Calculations on O diffusion along the Σ13 (510)[001] STGB in bcc W with RPBE (remark: the same calculation in r2SCAN missed its lab check) yield an activation energy including any defect formation (along [001]) of 0.78 eV, an activation energy including any defect formation (along [1-50]) of 3.25 eV, an activation energy in the easiest direction minus the bulk's of 0.58 eV and an activation energy in the easiest direction minus the bulk's, plus the segregation energy of -2.57 eV.